DFT results

r²SCAN on r²SCAN+rVV10 geometries predicts that an N atom (in C6H18HfN3; bonded to 2 C and Hf) of the adsorbed product of the step Hf(NMe2)4 → Hf(NMe2)3* + NMe2* on bare TiN(100) surface (coverage 0.86 per nm²) (remark: the program warned about the relaxation's electronic state; the product may have lower forms) has a Bader effective charge of nitrogen in the ground state of -1.32 e.

HSE06-D3(BJ)//r²SCAN+rVV10 predicts that the reaction MoOF5* + H2 → MoHOF4* + HF on amorphous HfO2 with 6.7 OH per nm², carrying the product of MoF6 → MoF5* + F* (with one of the surface's O pulled off it and onto the Mo in the product's settled form) (1.19 nm² cell) (remark: not checked against measurements; one patch of a glass that a learned potential made; the precursor's own reaction is doubtful) has a ΔEr for forming the adsorbed products from the non-interacting reactants of 0.73 eV, a reaction energy from the separated reactants to the separated products of 1.25 eV, a reaction energy from the separated reactants to the separated products, with the surface annealed of 1.03 eV and a gaseous product desorption energy of 0.52 eV.

r²SCAN+rVV10 predicts that tetragonal (P42/nmc) ZrO2 with Y on 6.25% of the cation sites and compensating vacancies on 1.56% of the O sites, with the dopants filling adjacent cation planes in turn, normal to the polar phase's c axis (stress-free, Zr30Y2O63 cell) has a cell volume normalized per cation site of 33.70 Å3.

RPBE ΔSCF on r²SCAN+rVV10 geometries predicts that a Ga atom (bonded to 3 N) of gaseous tris(dimethylamido)gallium (Ga(NMe2)3) (isolated molecule) (remark: its lab check passed, but lacked some of these elements; its calibration, in a metal, may not carry over) has a Ga 2p3/2 CEBE (vs. vacuum, calibrated to one measured line) of 1122.46 eV.

ωB97M-V/SMD//B3LYP-D4 with 12 explicit outer waters predicts that the displacement of 2 H2O from [Ni(H2O)6]²⁺(aq) by C2H6O7P2²⁻(aq) to form [Ni(C2H6O7P2)(H2O)4](aq) (ligand, in any protonation state: 1-hydroxyethane-1,1-diphosphonate) (remark: this method missed its lab check; the method's mean absolute error on like measurements is 1.8 log units) has a log K for binding at 25 °C of 7.7 and a standard reaction Gibbs energy at 25 °C of -44.0 kJ/mol.

ωB97M-V//ωB97X-D3(BJ) predicts that the gas-phase dissociative electron attachment e⁻ + LaCl2(OMe) → LaCl2 + OCH3⁻ (remark: not checked against measurements) has a 0 K thermochemical limit for the reaction of 3.57 eV.

r²SCAN+rVV10 gives the reaction Si-N + H2 → Si-H + H-N of one molecule with one Si-N bond in SiN:H (amorphous, H content 20 at.%, model Si44N62H26) (at one 1.88 Å bond picked for a low transition state, with the attacked Si bonded to 4 N, and the leaving N to 3 Si at angles of 119° and 129° to the bond) (remark: the glass is a bond-switching model; counted from a lower form of the glass) a ZPE correction to the energy of the reactant complex (relative to the isolated molecule and pristine glass) of 0.12 eV, a ΔE_ZPE at the TS (vs. free gas + empty glass) of 0.17 eV and a ZPVE contribution to the reaction energy ΔEr (w.r.t. the gas-phase reactant and guest-free glass) of 0.31 eV.

transition-state theory on r²SCAN+rVV10 predicts that an isolated Ta adatom at a close-packed step edge of W(110) (remark: this method missed its lab check on barriers; the slab's magnetism may be an artefact) has a per-path rate constant for hopping along the foot of the step at 25 °C of 0.059 s⁻¹, a per-path rate constant for hopping along the foot of the step at 100 °C of 31 s⁻¹, a per-path rate constant for hopping along the foot of the step at 250 °C of 39000 s⁻¹ and a per-path rate constant for hopping along the foot of the step at 400 °C of 2e+06 s⁻¹.